Simulation summary

With r²SCAN, we obtain for Ca3Pd2Au2Ge4 (space group Immm) a N(EF) of 0.48 per eV per atom. Calculations on orthorhombic MgIn (space group Pmma) with r²SCAN yield a N(EF) of 0.32 per eV per atom. With r²SCAN, we obtain for hexagonal V4ZnGaC2 (space group P-6m2) a N(EF) of 0.51 per eV per atom. Calculations on hexagonal LuPdAl (space group P-62m) with r²SCAN yield a N(EF) of 0.57 per eV per atom. Calculations on monoclinic Zr8C4O3 (space group C2/m) with r²SCAN yield a N(EF) of 0.34 per eV per atom. Calculations on Zr3PdAl3Si2 (space group P-62m) with r²SCAN yield a N(EF) of 0.58 per eV per atom. With r²SCAN, we obtain for Sc2Rh5B2Sb (space group P4/mbm) a N(EF) of 0.27 per eV per atom. With r2SCAN+U+rVV10, we obtain for monoclinic TlAgMnBr5 (space group C2/c) a N(EF) of 0.28 per eV per atom.